First-principles data

With hybrid DFT (HSE06), we obtain for an O vacancy in the interfacial region of orthorhombic Hf0.5Zr0.5O2(100) on amorphous SiO2 (interface 2 + 3.0 Å into o-Hf0.5Zr0.5O2, 2 hafnium + 1 zirconium neighbours) (remark: one site in one model; not converged with the cell's size; this method missed its lab check) a vertical level above valence band of orthorhombic Hf0.5Zr0.5O2 (charge +1 to 0) of 5.49 eV, an ionic relaxation energy in charge state 0 after a vertical transition from charge state +1 of 0.90 eV, a vertical level above valence band of orthorhombic Hf0.5Zr0.5O2 (charge 0 to +1) of 3.43 eV, an ionic relaxation energy in charge state +1 after a vertical transition from charge state 0 of 1.15 eV and an offset ΔQ of the potential energy minima in the configuration coordinate diagram, +1/0 of 4.0 amu^½ Å.